Simulation summary

The reaction GaCl3 → GaCl2* + Cl* at a full inhibitor layer of aniline (bound by aniline → C6H6N* + ½ H2; 2.6 per nm²), less one molecule per cell, on bare Mo(110) (1.54 nm² cell) was studied in optB88-vdW//r2SCAN+rVV10 (remark: not checked against measurements; other bonds change too), where its reaction energy before product desorption, relative to the separated reactants equals -3.89 eV.